compound  space group  system  method  magnetic moment [μB/atom]
Pt2Ni3  -  (100) slab, about 8 Å thick ({211} on the underlying cubic axes), with Pd for the outermost Pt  DFT (PBE)  0.61
FePtNi  P3m1  (11-20) surface, 4.0 Å film  DFT (PBEsol)  1.36